Simulation summary

The (011) surface of Ba6Ca2HgSe3O18 (Immm) was studied in DFT (r2SCAN) (remark: may be polar), where its γ_surf equals 0.91 J/m2.